DFT results

At the transition-state theory on rev-vdW-DF2//r2SCAN+rVV10 level, the reaction O-H* + Hf(MeCp)2Me(OMe) → O-Hf(MeCp)2(OMe)* + CH4 (Hf(MeCp)2Me(OMe) = methoxo(methyl)bis(methylcyclopentadienyl)hafnium) at a full inhibitor layer of butylphosphonic acid (bound by BuPO3H2 + OH* → PC4H10O3* + H2O; 3.3 per nm²), less one molecule per cell, on amorphous HfO2 with 6.7 OH per nm² (1.19 nm² cell, gas at 10 Pa) (remark: not checked against measurements; an unconfirmed saddle; one patch of a glass that a learned potential made; with estimated vibrations) shows a Arrhenius activation energy of the reaction from the adsorbed state (250 °C) of 0.92 eV, a log10 of the rate constant of the reaction from the adsorbed state in s⁻¹ (250 °C) of 2.6 and a log10 of the reaction probability per collision (250 °C) of -6.2.
At the transition-state theory on r2SCAN+rVV10 level, the reaction NH2* + HCOOH → O2CH* + NH3 on amorphous Si$_3$N$_4$, surface groups: 4.3 NH$_2$/nm² + 4.3 NH/nm² (1.16 nm² surface unit cell, gas-phase pressure of 10 Pa) (remark: this method missed its lab check on sticking probabilities; its edge-sharing tetrahedra may be unusually reactive; one patch of a glass that a learned potential made; the slab has a lower form) shows a Arrhenius activation energy of the reaction from the adsorbed state (250 °C) of 0.96 eV, a log10 of the prefactor of the reaction from the adsorbed state in s⁻¹ (250 °C) of 13.5, a log10 of the rate constant of the reaction from the adsorbed state in s⁻¹ (250 °C) of 4.3, a log10 of the reverse rate constant in s⁻¹ (250 °C) of 5.1 and a log10 of the reaction probability per collision (250 °C) of -4.0.